Compound  Space group  System  Functional  Remark  M$_{tot}$ per cell [μ_B]  Largest single-site spin moment (m$_{max}$) [μ_B]
Mg$_{4}$ZrN$_{4}$  P$\bar{4}$3m, No. 215  Cu$_{\mathrm{Mg}}$ center (site 2 of 2), substituted fraction x = 1/16  GGA-PBE  -  0.999  0.164
BN  Cmc21  neutral H interstitial, under +1.6% of biaxial strain in the (11-20) plane, 32-atom cell  LAK  -  1  0.369
orthorhombic NaO4Cl  Cmcm  neutral Cl vacancy, 36-atom cell  GGA-PBEsol  -  3  0.658
Sn$_{2}$Pt$_{2}$S$_{7}$Se  P3m1, No. 156  neutral V$_{\mathrm{Sn}}$ center (next to 6 S), simulation box of 36 atoms  GGA-PBEsol  doubtful: the moment doesn't fit the electron count, so bands are partly filled on this k-mesh  0.979  0.142